{"formula": "Na(CH4ON2)Cl·H2O", "sg": "C2", "xc": "r²SCAN+rVV10", "mean Na on-site force constant [N/m]": 55, "mean C on-site force constant [N/m]": 956, "mean O on-site force constant [N/m]": 489, "mean N on-site force constant [N/m]": 863, "mean H on-site force constant [N/m]": 268, "mean Cl on-site force constant [N/m]": 43}
{"formula": "C7H8MnO7", "sg": "P3_221, trigonal", "xc": "r²SCAN+rVV10 and HSE06", "high-frequency relative permittivity": 2.54, "ionic dielectric constant": 2.20, "RI": 1.59, "Δn": 0.036, "sub-bandgap reflectance": 0.052, "electronic polarisability [Å³ per formula unit]": 20.4}
{"formula": "SrCa2BiP", "sg": "P4/mmm, tetragonal", "xc": "r²SCAN+rVV10", "remark": "has imaginary modes", "largest imaginary phonon frequency [1/cm]": -84, "frequency of the highest phonon mode [1/cm]": 382, "maximum longitudinal phonon frequency at the Gamma point [1/cm]": 382}
{"formula": "ScCo", "sg": "Pm-3m, cubic", "xc": "r²SCAN", "mean Sc on-site force constant [N/m]": 135, "mean Co on-site force constant [N/m]": 102}
{"formula": "CaMnF6", "sg": "R-3", "xc": "r²SCAN+U and HSE06", "high-frequency relative permittivity": 2.29, "ionic dielectric constant": 3.14, "RI": 1.51, "Δn": 0.014, "sub-bandgap reflectance": 0.042, "electronic polarisability [Å³ per formula unit]": 7.97}
{"formula": "Dy3Au3Sb4", "sg": "I-43d, cubic", "xc": "r²SCAN", "frequency of the highest phonon mode [1/cm]": 174, "⟨ω_ph⟩ [1/cm]": 102, "Debye temp. (from avg. phonon frequency) [K]": 196, "max. phononic bandgap width [1/cm]": 0, "E_ZPE [meV atom⁻¹]": 19.0, "constant-volume specific heat (Cv, 298 K) [J/g·K]": 0.156}
{"formula": "Ag2ZnSiS4", "sg": "Pc, monoclinic", "xc": "r²SCAN", "mean Ag on-site force constant [N/m]": 46, "mean Zn on-site force constant [N/m]": 103, "mean Si on-site force constant [N/m]": 288, "mean S on-site force constant [N/m]": 158}
{"formula": "AgZn2GaS4", "sg": "I-42m, tetragonal", "case": "for T = 600 K", "xc": "r²SCAN", "phonon thermal conductivity along the a axis [W m-1 K-1]": 2.1, "lattice contribution to the b-axis thermal conductivity [W m-1 K-1]": 2.1, "lattice thermal conductivity along the c axis [W m-1 K-1]": 1.8}
{"formula": "Mg2SeS", "sg": "P-4m2", "case": "at 300 K", "xc": "r²SCAN", "a-axis κ_ph within one 100 nm crystallite [W m-1 K-1]": 12, "κ_L along b in a single 100 nm grain [W m-1 K-1]": 12, "lattice thermal conductivity along the c axis within a single 100 nm grain [W m-1 K-1]": 7.8}
{"formula": "Cd4BeS5", "sg": "I-4, tetragonal", "case": "mobile electrons", "xc": "r²SCAN+SOC", "thermoelectric power at 900 K and a carrier density of 1e+18 cm⁻³ [μV K⁻¹]": -433, "thermoelectric power at 900 K and a carrier density of 1e+19 cm⁻³ [μV K⁻¹]": -242, "thermoelectric power at 900 K and a carrier density of 1e+20 cm⁻³ [μV K⁻¹]": -91}
{"formula": "YAgSe2", "sg": "P2_12_12_1, orthorhombic", "xc": "r²SCAN", "remark": "without LO-TO splitting", "top zone-centre optical mode [1/cm]": 226}
{"formula": "BaAu2GeS4", "sg": "I222, orthorhombic", "xc": "r²SCAN+rVV10", "frequency of the highest phonon mode [1/cm]": 388, "maximum longitudinal phonon frequency at the Gamma point [1/cm]": 388, "⟨ω_ph⟩ [1/cm]": 180, "Debye temp. (from avg. phonon frequency) [K]": 345, "max. phononic bandgap width [1/cm]": 55, "E_ZPE [meV atom⁻¹]": 33.5}
{"formula": "CuMoO4", "sg": "P-1, triclinic", "case": "for T = 600 K", "xc": "r²SCAN", "frequency at 50% cumulative lattice thermal conductivity for 100 nm grains [1/cm]": 72, "frequency at 90% cumulative lattice thermal conductivity for 100 nm grains [1/cm]": 318}
{"formula": "NbGa2Al", "sg": "I-4m2", "xc": "r²SCAN", "free-carrier plasma frequency [eV]": 2.0, "rms Fermi velocity √⟨v_F²⟩ [×10⁶ m/s]": 0.44, "spin-summed density of states at the Fermi energy [per eV per atom]": 0.13, "total e–ph coupling constant": 0.08, "electron-phonon coupling parameter for transport": 0.08, "phonon energy ħω where cumulative λ_tr(ω) reaches λ_tr/2 [meV]": 30}
{"formula": "CaMgIn4S8", "sg": "R3m", "xc": "r²SCAN", "remark": "signs depend on the cell's orientation", "piezoelectric modulus d15 [pC/N]": -2.5, "piezoelectric modulus d22 [pC/N]": 6.5, "piezoelectric modulus d31 [pC/N]": -4.3, "piezoelectric modulus d33 [pC/N]": 9.3}
{"formula": "LuHCl", "sg": "R-3m", "xc": "HSE06+SOC", "σ_aa/τ at zero doping and T = 300 K [×10¹⁸ per Ω m s]": 77, "σ_aa/τ at zero doping and T = 600 K [×10¹⁸ per Ω m s]": 79, "σ_aa/τ at zero doping and T = 900 K [×10¹⁸ per Ω m s]": 82, "undoped electrical conductivity over relaxation time along the c axis at 300 K [×10¹⁸ per Ω m s]": 3.3, "undoped electrical conductivity over relaxation time along the c axis at 600 K [×10¹⁸ per Ω m s]": 2.5, "undoped electrical conductivity over relaxation time along the c axis at 900 K [×10¹⁸ per Ω m s]": 2.0}
{"formula": "MgTi2VO6", "sg": "R3, rhombohedral", "xc": "r²SCAN+U and HSE06", "high-frequency relative permittivity": 6.79, "ionic dielectric constant": 19.0, "RI": 2.61, "Δn": 0.174, "sub-bandgap reflectance": 0.198, "electronic polarisability [Å³ per formula unit]": 16.2}
{"formula": "Cs4CaNi3F12", "sg": "R-3m, rhombohedral", "xc": "r²SCAN+U", "convex hull distance ΔE_hull [meV atom⁻¹]": 0.0, "volumetric mass density [g/cm3]": 4.82}
{"formula": "Hf2TiPd4Sb4", "sg": "I-42m, tetragonal", "xc": "r²SCAN", "wavenumber of the most intense infrared band [1/cm]": 231, "integrated molar absorption coefficient of the strongest IR band [km/mol]": 512, "combined IR intensity of all vibrational modes [km/mol]": 1698, "ω_LO,max [1/cm]": 239}
{"formula": "Rb2Sr2(CO3)3", "sg": "I2_13, cubic", "xc": "r²SCAN", "mean Rb on-site force constant [N/m]": 43, "mean Sr on-site force constant [N/m]": 112, "mean C on-site force constant [N/m]": 891, "mean O on-site force constant [N/m]": 374}
{"formula": "Na4SnS4", "sg": "P-421c", "case": "at 300 K", "xc": "r²SCAN", "a-axis κ_ph within one 100 nm crystallite [W m-1 K-1]": 0.90, "κ_L along b in a single 100 nm grain [W m-1 K-1]": 0.90, "lattice thermal conductivity along the c axis within a single 100 nm grain [W m-1 K-1]": 0.99}
{"formula": "BaRhAsO6", "sg": "P312, trigonal", "xc": "r²SCAN", "remark": "without LO-TO splitting", "top zone-centre optical mode [1/cm]": 699}
{"formula": "double perovskite Sr2ErMoO6", "xc": "r²SCAN+U", "remark": "4f levels left out", "convex hull distance ΔE_hull [meV atom⁻¹]": 0.0, "volumetric mass density [g/cm3]": 6.46, "μ_net without 4f moments [μB per formula unit]": 1}
{"formula": "Cu3POSe3", "sg": "Cm, monoclinic", "xc": "r²SCAN", "remark": "signs depend on the cell's orientation", "electro-optic coefficient r33 [pm/V]": 0.78, "electro-optic coefficient r21 [pm/V]": 0.60, "electro-optic coefficient r51 [pm/V]": -0.58, "electro-optic coefficient r62 [pm/V]": -0.51}
{"formula": "NiSiTe", "sg": "Pca21", "case": "at 600 K", "xc": "r²SCAN", "size of cubic forces relative to harmonic forces in per cent for classical thermal motion": 23, "4ph percentage of the scattering rate of heat-carrying modes": 6, "coherence contribution to lattice thermal conductivity in percent": 3}
{"formula": "YMnGaO5", "sg": "Pbam, orthorhombic", "case": "for T = 600 K", "xc": "r²SCAN+U", "lattice thermal conductivity (k_L) [W m-1 K-1]": 5.5, "isotopically pure lattice thermal conductivity [W m-1 K-1]": 5.5, "lattice thermal conductivity at a crystallite size of 100 nm [W m-1 K-1]": 4.1, "lattice thermal diffusivity [mm²/s]": 1.6, "constant-volume volumetric heat capacity ρc_v [MJ/(m³ K)]": 3.48, "heat-capacity-weighted anharmonic phonon linewidth as a percentage of frequency": 3.1}
{"formula": "Ca2Nb3O8", "sg": "C2/m, monoclinic", "xc": "PBEsol+U", "wavenumber of the most intense infrared band [1/cm]": 425, "integrated molar absorption coefficient of the strongest IR band [km/mol]": 2239, "combined IR intensity of all vibrational modes [km/mol]": 11373, "ω_LO,max [1/cm]": 763}
{"formula": "Y3InC", "sg": "Pm-3m, cubic", "xc": "r²SCAN", "phonon contribution to the Helmholtz free energy (T = 50 K) [meV atom⁻¹]": 34, "phonon contribution to the Helmholtz free energy (T = 100 K) [meV atom⁻¹]": 30, "phonon contribution to the Helmholtz free energy (T = 200 K) [meV atom⁻¹]": 11, "phonon contribution to the Helmholtz free energy (T = 298 K) [meV atom⁻¹]": -20, "phonon contribution to the Helmholtz free energy (T = 600 K) [meV atom⁻¹]": -154, "phonon contribution to the Helmholtz free energy (T = 1000 K) [meV atom⁻¹]": -390}
{"formula": "CsCd(NO2)3", "sg": "R3", "case": "electrons", "xc": "r²SCAN+SOC", "remark": "The electrons are so heavy that they may hop rather than move in bands, which the calculation assumes", "thermoelectric power at 900 K and a carrier density of 1e+18 cm⁻³ [μV K⁻¹]": -900, "thermoelectric power at 900 K and a carrier density of 1e+19 cm⁻³ [μV K⁻¹]": -702, "thermoelectric power at 900 K and a carrier density of 1e+20 cm⁻³ [μV K⁻¹]": -503, "thermoelectric power at 900 K and a carrier density of 1e+21 cm⁻³ [μV K⁻¹]": -303}
{"formula": "RhSi3P2", "sg": "P1, triclinic", "xc": "r²SCAN", "ω_LO,max [1/cm]": 533}
{"formula": "CuCdAlTe3", "sg": "Cm", "xc": "r²SCAN+rVV10 and r²SCAN", "remark": "signs depend on the cell's orientation", "piezoelectric modulus d11 [pC/N]": 1.5, "piezoelectric modulus d12 [pC/N]": -0.9, "piezoelectric modulus d13 [pC/N]": -0.3, "piezoelectric modulus d15 [pC/N]": -0.9, "piezoelectric modulus d24 [pC/N]": 0.0, "piezoelectric modulus d26 [pC/N]": -1.8}
{"formula": "Ta3SBr7", "sg": "Cm, monoclinic", "xc": "r²SCAN and r²SCAN+rVV10", "remark": "signs depend on the cell's orientation", "linear electrooptic coefficient r33 (ionic term) [pm/V]": -0.12, "linear electrooptic coefficient r51 (ionic term) [pm/V]": 1.07, "linear electrooptic coefficient r13 (ionic term) [pm/V]": 0.84, "linear electrooptic coefficient r31 (ionic term) [pm/V]": 0.55, "linear electrooptic coefficient r11 (ionic term) [pm/V]": 0.43, "linear electrooptic coefficient r42 (ionic term) [pm/V]": 1.29}